The band of the O-H stretch of weakly hydrogen-bonded OH bonded to Hf and Si (one mode per cell) at the reacting site after the step O-HfCl3* + N2H4 → O-HfCl2(NHNH2)* + HCl (earlier: HfCl4 binds at O-H and loses Cl as HCl) on α-cristobalite SiO2(101) surface with 4.9 single silanol groups per nm² (cell area 1.6 nm²) was studied in DFT (PBEsol) (remark: not checked against measurements; the product may have lower forms), where its integrated IR absorption intensity per cell, polarised along the surface normal equals 2.5 km/mol.
Within HSE06 on r²SCAN geometries, a Zn atom (neighbours O at 1.93, 1.98, 2.09 and 2.17 Å; nearest metal In at 3.07 Å; 3.97 Å from the defect) at an O vacancy (charge +1; the missing O was bonded to 2 In, 1 Ga and 1 Zn; nearest metals Zn at 1.8 Å, In at 2.0 Å, Ga at 2.1 Å, In at 3.1 Å and Ga at 3.6 Å) in a-InGaZnO4 model prepared by cooling at 3 K/ps (remark: a learned potential made the glass; it may ionize in a larger cell; this form is never the stable one in HSE06) is found to have a local s spin magnetization inside the PAW sphere of 0.006 electrons, an atomic p spin population (PAW sphere) of 0.003 electrons and a l = 2 spin population in the atom's PAW augmentation sphere of 0.000 electrons.
An O atom (bonded to N) of intact adsorbed NO on bare (0001)-oriented ruthenium surface (surface coverage 0.99 nm⁻²) was studied in PBEsol ΔSCF on r²SCAN+rVV10 geometries (remark: not checked against measurements), where its O 1s CLS relative to O coordinated to 2 H in an isolated H2O molecule, with the pre-adsorption surface work function added equals -4.35 eV.
Within DD-PBE0 on HSE06 geometries, In_{Hf}–Va_{O} in monoclinic hafnium(IV) oxide (charge -2, spin 1/2, on the O site with 3 Hf at a mean 2.08 Å, about C1 symmetry, nucleus: O with 3 Hf at 2.04 to 2.14 Å, 3.78 Å from the atom with the most spin) is found to have an a_iso(¹⁷O) of -9.62 MHz, a ¹⁷O dipolar hyperfine coupling T (A∥ = a_iso + 2T) of -1.15 MHz, an electric quadrupole interaction constant eQV_zz/h of O-17 of 1.20 MHz and a N↑ − N↓ in the atom's Voronoi cell of 0.019 electrons.
Within ωB97M-V//ωB97X-D3(BJ), gaseous SiH2(OSiMe3) (name: dihydrido(trimethylsiloxo)silicon) (remark: not checked against measurements) is found to have a vertical ionization energy of 7.75 eV, an adiabatic IP of 6.55 eV, a vertical electron affinity EA_v of 0.62 eV, an adiabatic electron affinity of 1.40 eV and a vertical detachment energy (VDE) of the anion of 2.13 eV.
Within optB88-vdW//rev-vdW-DF2, the bond scission of adsorbed CH3CO that gives CH2CO* and H* on molybdenum (110) (remark: the same calculation in rev-vdW-DF2 missed its lab check) is found to have an activation energy from the adsorbed reactant of 0.48 eV.
Within optB88-vdW//r²SCAN+rVV10, tetrakis(dimethylamido)hafnium adsorbed on a full inhibitor layer of acetylacetone (enol) (bound by Hacac + OH* → C5H7O2* + H2O; 2.0 per nm²) on amorphous TiO2 surface with an OH density of 4.1 nm⁻² (1.46 nm² supercell) (remark: not checked against measurements; one patch of a glass that a learned potential made) is found to have a molecular adsorption energy, E(surface + molecule) − E(surface) − E(molecule) of -1.31 eV.